RbIn2Sn2Cl7 (Imm2) was studied in r²SCAN+rVV10 shifted to the HSE06 gap, where its refractive index at 589 nm for light polarized along a equals 2.44, its nb(589 nm) equals 2.38 and its refractive index along the c axis at 589 nm equals 2.40.

Within r²SCAN+U shifted to the HSE06 gap, CrVO3 (P1) is found to have a n (λ = 589 nm, E at 13° to c) of 2.48, a n(589 nm) at 44° from the b axis of 2.51 and a 589 nm refractive index along an indicatrix axis inclined at 7° to a of 2.69.

BiClF8 (P-1) was studied in r²SCAN+rVV10 shifted to the HSE06 gap, where its n(589 nm) at 25° from the b axis equals 1.55, its 589 nm refractive index along an indicatrix axis inclined at 29° to a equals 1.69 and its n (λ = 589 nm, E at 7° to c) equals 1.75.

Within r²SCAN+U+rVV10 shifted to the HSE06 gap, Na6Mn3Br14 (P3) is found to have an ordinary index no at 589 nm (E ⊥ c) of 1.83 and a refractive index along the c axis at 589 nm of 1.95.

Within r²SCAN+U shifted to the HSE06 gap, Sr3LuFeO6 (R-3c) is found to have an ordinary index no at 589 nm (E ⊥ c) of 1.98 and a refractive index along the c axis at 589 nm of 2.08.

BaYAuSe3 (P21/m) was studied in r²SCAN+rVV10 shifted to the HSE06 gap, where its nb(589 nm) equals 2.86, its index of refraction at 589 nm almost perpendicular to the ab-plane equals 2.90 and its 589 nm refractive index along an indicatrix axis inclined at 3° to a equals 3.10.

RaCoTeO6 (C2) was studied in r²SCAN+U shifted to the HSE06 gap, where its n (λ = 589 nm, E at 13° to c) equals 2.06, its 589 nm refractive index along an indicatrix axis inclined at 13° to a equals 2.21 and its nb(589 nm) equals 2.25.

LiVTeO6 (P-31c) was studied in r²SCAN shifted to the HSE06 gap, where its ordinary index no at 589 nm (E ⊥ c) equals 2.46 and its refractive index along the c axis at 589 nm equals 2.20.

BaP2 (Pc) was studied in r²SCAN+rVV10 shifted to the HSE06 gap, where its RI at 589 nm (almost normal to the bc plane) equals 3.34, its nb(589 nm) equals 3.76 and its n (λ = 589 nm, E at 4° to c) equals 3.81.

Within r²SCAN+rVV10 shifted to the HSE06 gap, C11H12BrClN2O2 (P-1) is found to have a 589 nm refractive index along an indicatrix axis inclined at 29° to a of 1.62, a n (λ = 589 nm, E at 47° to c) of 1.78 and a n(589 nm) at 39° from the b axis of 2.05.

Within r²SCAN+rVV10 shifted to the HSE06 gap, ZnInCl3 (P1) is found to have a n(589 nm) at 34° from the b axis of 2.02, a n (λ = 589 nm, E at 40° to c) of 2.04 and a 589 nm refractive index along an indicatrix axis inclined at 27° to a of 2.06.

RbLi2InCl6 (R-3) was studied in r²SCAN+rVV10 shifted to the HSE06 gap, where its ordinary index no at 589 nm (E ⊥ c) equals 1.67 and its refractive index along the c axis at 589 nm equals 1.66.

NdBi2O4Cl (P4/mmm) was studied in r²SCAN shifted to the HSE06 gap, where its ordinary index no at 589 nm (E ⊥ c) equals 2.35 and its refractive index along the c axis at 589 nm equals 2.25.

CsRuP2O7 (C2) was studied in r²SCAN shifted to the HSE06 gap, where its refractive index along the c axis at 589 nm equals 1.58, its nb(589 nm) equals 1.73 and its refractive index at 589 nm for light polarized along a equals 1.75.

Within r²SCAN+rVV10 shifted to the HSE06 gap, SmSeCl (Pmmn) is found to have a refractive index at 589 nm for light polarized along a of 2.28, a nb(589 nm) of 2.51 and a refractive index along the c axis at 589 nm of 2.16.

Within r²SCAN shifted to the HSE06 gap, KDA (I-42d) is found to have an ordinary index no at 589 nm (E ⊥ c) of 1.61 and a refractive index along the c axis at 589 nm of 1.56. As measured, KH2AsO4 (I-42d) has a refractive index of 1.5632 (tetragonal, single crystal, at 656 nm, in the basal plane) and a refractive index of 1.518 (at 589.3 nm, along c).

Na2LaTcN4 (Pmn21) was studied in r²SCAN shifted to the HSE06 gap, where its refractive index at 589 nm for light polarized along a equals 2.73, its nb(589 nm) equals 2.45 and its refractive index along the c axis at 589 nm equals 2.52.

Within r²SCAN shifted to the HSE06 gap, kesterite Cu2BeSnSe4 is found to have an ordinary index no at 589 nm (E ⊥ c) of 4.09 and a refractive index along the c axis at 589 nm of 4.06.

CsRbYb2Bi2 (P4mm) was studied in r²SCAN+rVV10 shifted to the HSE06 gap, where its ordinary index no at 589 nm (E ⊥ c) equals 2.76 and its refractive index along the c axis at 589 nm equals 2.70.

BaSb2Te4 (Cmcm) was studied in r²SCAN+rVV10 shifted to the HSE06 gap, where its refractive index at 589 nm for light polarized along a equals 4.05, its nb(589 nm) equals 4.29 and its refractive index along the c axis at 589 nm equals 6.34.

BaSrZrS4 (I4mm) was studied in r²SCAN+rVV10 shifted to the HSE06 gap, where its ordinary index no at 589 nm (E ⊥ c) equals 2.84 and its refractive index along the c axis at 589 nm equals 2.81.

C6H18Cl2CoN18O4 (P1) was studied in r²SCAN+rVV10 shifted to the HSE06 gap, where its refractive index at 589 nm nearly normal to the ac plane equals 1.65, its n (λ = 589 nm, E at 6° to c) equals 1.67 and its RI at 589 nm (almost normal to the bc plane) equals 1.71.

Within r²SCAN+rVV10 shifted to the HSE06 gap, Ba8RhAs3Cl4 (R-3m) is found to have an ordinary index no at 589 nm (E ⊥ c) of 3.82 and a refractive index along the c axis at 589 nm of 3.27.

Within r²SCAN shifted to the HSE06 gap, Ca7SiN6 (Pbcn) is found to have a refractive index at 589 nm for light polarized along a of 2.42, a nb(589 nm) of 2.39 and a refractive index along the c axis at 589 nm of 2.42.

Within r²SCAN+U shifted to the HSE06 gap, Li2CeCoO4 (I-42m) is found to have an ordinary index no at 589 nm (E ⊥ c) of 2.47 and a refractive index along the c axis at 589 nm of 2.46.

Within r²SCAN shifted to the HSE06 gap + SOC, Ca4Bi2O (I4/mmm) is found to have an ordinary index no at 589 nm (E ⊥ c) of 3.41 and a refractive index along the c axis at 589 nm of 3.56.

Sb2P4O13 (C2/c) was studied in r²SCAN+rVV10 shifted to the HSE06 gap, where its 589 nm refractive index along an indicatrix axis inclined at 47° to a equals 1.73, its n (λ = 589 nm, E at 29° to c) equals 1.78 and its nb(589 nm) equals 1.81.

yttrium oxynitrate (Aem2) was studied in r²SCAN+rVV10 shifted to the HSE06 gap, where its refractive index at 589 nm for light polarized along a equals 1.85, its nb(589 nm) equals 1.88 and its refractive index along the c axis at 589 nm equals 1.76.

Within r²SCAN+U shifted to the HSE06 gap, RbCo2F6 (C2/m) is found to have a nb(589 nm) of 0.95, a 589 nm refractive index along an indicatrix axis inclined at 48° to a of 1.50 and a n (λ = 589 nm, E at 24° to c) of 1.59.

Within r²SCAN+U+rVV10 shifted to the HSE06 gap, CdI2-type vanadium diiodide is found to have an ordinary index no at 589 nm (E ⊥ c) of 2.25 and a refractive index along the c axis at 589 nm of 2.16.

K2AgIrBr6 (R-3) was studied in r²SCAN+rVV10 shifted to the HSE06 gap, where its ordinary index no at 589 nm (E ⊥ c) equals 2.37 and its refractive index along the c axis at 589 nm equals 2.36.

Within r²SCAN shifted to the HSE06 gap, K3Np2TiS6 (C2/m) is found to have a n(589 nm) at 30° from the b axis of 0.98, a 589 nm refractive index along an indicatrix axis inclined at 30° to a of 1.85 and a n(589 nm, E ⊥ ab) of 2.25.